DFT results

With HSE06 hybrid DFT, we obtain for the SrInP(100) surface (space group P4/nmm, No. 129) (4.3 Å film) (remark: doubtful: it includes the strain energy of another functional's geometry) a surface energy of 0.68 J/m2.
With DFT (PBEsol), we obtain for the BaAuZnGa<sub>2</sub>(100) surface (space group I-4m2, No. 119) (6.9 Å film) a surface energy of 0.82 J/m2.
With PET-OMAD-S (machine-learned potential), we obtain for the (100) surface of La2WO6 (space group Pmn21) (11.0 Å film) a surface energy of 0.56 J/m2.
With DFT (PBEsol), we obtain for the TiPdIn(10-10) surface (space group P-62m, No. 189) (4.4 Å film) a surface energy of 1.51 J/m2.
Calculations on the Nb<sub>5</sub>Cr<sub>4</sub>Fe(101) surface (space group P4/mmm, No. 123) (12.0 Å film) with HSE06 hybrid DFT (remark: doubtful: it includes the strain energy of another functional's geometry) yield a surface energy of 2.02 J/m2.
With HISS, we obtain for the (110) surface of Ag2GeTe3 (space group Cmc21) (6.6 Å film) (remark: doubtful: it includes the strain energy of another functional's geometry) a surface energy of 0.23 J/m2.
Calculations on the (11-20) surface of LaAg2Zn (space group R-3m) (9.1 Å film) with r2SCAN meta-GGA yield a surface energy of 0.96 J/m2.
With optB86b-vdW, we obtain for the CuIrS<sub>2</sub>(001) surface (space group C2/m, No. 12) (12.2 Å film) (remark: doubtful: it includes the strain energy of another functional's geometry) a surface energy of 0.99 J/m2.
Calculations on the Mg<sub>4</sub>RhNi(110) surface (space group P4/mmm, No. 123) (4.4 Å film) with DFT (PBEsol) yield a surface energy of 1.24 J/m2.
Calculations on the Fe<sub>4</sub>Co<sub>3</sub>(0001) surface (space group R-3m, No. 166) (17.0 Å film) with PET-OMat-S (machine-learned potential) yield a surface energy of 2.50 J/m2.
With HSE06 hybrid DFT, we obtain for the Ti<sub>3</sub>FeIr<sub>2</sub>(110) surface (space group P4/mmm, No. 123) (4.1 Å film) (remark: doubtful: it includes the strain energy of another functional's geometry) a surface energy of 1.94 J/m2.
With r2SCAN meta-GGA, we obtain for the Sc<sub>3</sub>GeN(101) surface (space group P4/mbm, No. 127) (3.5 Å film) a surface energy of 1.53 J/m2.